First-principles data

TeO$_2$ glass, reaction Te-O + HF → Te-F + H-O of one molecule with one Te-O bond, at one 1.89 Å bond picked for a low transition state, with the attacked Te bonded to 4 O, and the leaving O to 2 Te at an angle of 107° to the bond; r2SCAN+rVV10 (remark: this method missed its lab check on reaction energies; a learned potential made the glass); free energy of reaction (each gas at 1 bar, 25 °C): -0.06 eV; free energy of reaction (each gas at 1 bar, 400 °C): 0.49 eV; free energy of reaction (each gas at 1 bar, 900 °C): 1.19 eV
MoO$_2$F$_2$* → MoOF$_2$* + O* on Mo(110) already carrying 10.7 × 10¹⁴ Si adatoms/cm², 1.12 nm² cell; r2SCAN+rVV10//rev-vdW-DF2 (remark: the same calculation in rev-vdW-DF2 missed its lab check on clean surfaces' barriers; the barrier may be too high, as the path starts above the reactants' lowest state; the clean surface was searched harder than the layer); energy of the transition state less that on the clean surface, both relative to the gas: 2.64 eV
SiC (P63mc), interstitial Ni at the threading edge (a-type) dislocation, 4H polytype, Burgers vector 1/3⟨11-20⟩, line along [0001], glide plane (1-100), lowest core structure found, one defect per 10.1 Å of line; r2SCAN (remark: this method missed its lab check in Si; the clean core has a lower form, which was corrected for; may not be converged with the cell's size; a better reconstructed core would probably bind less); binding energy to the dislocation (positive if they attract, Fermi level 0.69 eV above the valence band): 6.63 eV; binding energy to the dislocation (positive if they attract, Fermi level 1.38 eV above the valence band): 6.71 eV
GaN:In (16.7 cat%), layered hexagonal structure with the layers fixed flat, clamped to the wurtzite phase's (0001) plane at +1% biaxial strain, one quasi-random Ga40In8N48 cell; r2SCAN+rVV10 (remark: not checked against measurements); lattice constant a: 3.269 Å; lattice constant c: 5.057 Å